Simulation summary

At the r2SCAN+rVV10 level, Ca3Rh2Bi4 (No. 12) shows a Ca-3d N(EF) per eV per Ca atom of 0.21, a Rh-4d N(EF) per eV per Rh atom of 0.64, a Bi-6s N(EF) per eV per Bi atom of 0.033 and a Bi-6p N(EF) per eV per Bi atom of 0.38.
According to r²SCAN, Ba4AuIn3 (No. 123) has a Ba-5d N(EF) per eV per Ba atom of 0.58, an Au-5d N(EF) per eV per Au atom of 0.033, an In-5s N(EF) per eV per In atom of 0.044 and an In-5p N(EF) per eV per In atom of 0.63.
According to r²SCAN, Zr6PtAs2 (No. 189) has a Zr-4d N(EF) per eV per Zr atom of 0.79, a Pt-5d N(EF) per eV per Pt atom of 0.18, an As-4s N(EF) per eV per As atom of 0.009 and an As-4p N(EF) per eV per As atom of 0.077.
According to r2SCAN+rVV10, Ag2PbPdBr8 (No. 10) has an Ag-4d N(EF) per eV per Ag atom of 0.30, a Pb-6s N(EF) per eV per Pb atom of 0.19, a Pb-6p N(EF) per eV per Pb atom of 0.015, a Pd-4d N(EF) per eV per Pd atom of 0.26 and a Br-4p N(EF) per eV per Br atom of 0.34.
At the r²SCAN level, Hf2AlGe4 (No. 115) shows a Hf-5d N(EF) per eV per Hf atom of 0.35, an Al-3p N(EF) per eV per Al atom of 0.089, a Ge-4s N(EF) per eV per Ge atom of 0.018 and a Ge-4p N(EF) per eV per Ge atom of 0.24.
According to r²SCAN, PdZn3Al12 (No. 123) has a Pd-4d N(EF) per eV per Pd atom of 0.22, a Zn-3d N(EF) per eV per Zn atom of 0.018 and an Al-3p N(EF) per eV per Al atom of 0.24.
At the r²SCAN level, LiNpHfS4 (Imma) shows a Np-6d N(EF) per eV per Np atom of 0.013, a Np-5f N(EF) per eV per Np atom of 0.18, a Hf-5d N(EF) per eV per Hf atom of 0.032 and a S-3p N(EF) per eV per S atom of 0.009.
According to r²SCAN, NbIr4Al3 (No. 123) has a Nb-4d N(EF) per eV per Nb atom of 0.65, an Ir-5d N(EF) per eV per Ir atom of 0.18 and an Al-3p N(EF) per eV per Al atom of 0.066.
According to r²SCAN, Sc3Cu2Ga (No. 123) has a Sc-3d N(EF) per eV per Sc atom of 0.84, a Cu-3d N(EF) per eV per Cu atom of 0.12, a Ga-4s N(EF) per eV per Ga atom of 0.022 and a Ga-4p N(EF) per eV per Ga atom of 0.26.
At the r²SCAN level, Ni6Si2B (P-62m) shows a Ni-3d N(EF) per eV per Ni atom of 0.44, a Si-3p N(EF) per eV per Si atom of 0.24 and a B-2p N(EF) per eV per B atom of 0.19.
According to r²SCAN, Sr2PdAg3Ga4 (No. 115) has a Sr-4d N(EF) per eV per Sr atom of 0.56, a Pd-4d N(EF) per eV per Pd atom of 0.26, an Ag-4d N(EF) per eV per Ag atom of 0.079, a Ga-4s N(EF) per eV per Ga atom of 0.054 and a Ga-4p N(EF) per eV per Ga atom of 0.70.
At the r2SCAN+rVV10 level, CeYC2Br2 (No. 8) shows a Ce-5d N(EF) per eV per Ce atom of 0.52, a Ce-4f N(EF) per eV per Ce atom of 0.91, an Y-4d N(EF) per eV per Y atom of 0.41, a C-2p N(EF) per eV per C atom of 0.20 and a Br-4p N(EF) per eV per Br atom of 0.035.